First-principles data

Task: estimate the r2SCAN result for an As dangling bond (backed by one Al, one Ga and one In) near the interface of Al2O3 on As-terminated In0.5Ga0.5As(001) (1.1 Å into the In0.5Ga0.5As from interface 1, the upper As-terminated (001) face of In0.5Ga0.5As against Al2O3, total charge +1, reaction: As-H + H in a bond of the channel → bare As + H2) (remark: one path at one site in one model; the bonds that change differ from those named; not checked against measurements).
Answer: energy of the initial state relative to the neutral dangling bond alone, H2 in the gas and a hole at the valence edge of In0.5Ga0.5As -0.30 eV, energy of the transition state relative to the neutral dangling bond alone, H2 in the gas and a hole at the valence edge of In0.5Ga0.5As 0.96 eV and energy of the final state relative to the neutral dangling bond alone, H2 in the gas and a hole at the valence edge of In0.5Ga0.5As -0.02 eV